Experiment gives InAgSe2 (I-42d) a formation enthalpy of -241.8 kJ/mol. When tetragonal InAgSe₂ is calculated with vdW-DF3-opt2, the E_form is -0.35 eV atom⁻¹.
Measurements on NbSbO4 (Pna21) find a refractive index of 2.419 (stibiocolumbite, single crystal, at 589 nm, middle principal value). We ran r²SCANh on orthorhombic NbSbO₄ in Pna2₁ (remark: of the electrons alone, at long wavelengths) and found that its optical refractive index is 2.30 and its birefringence Δn is 0.0326.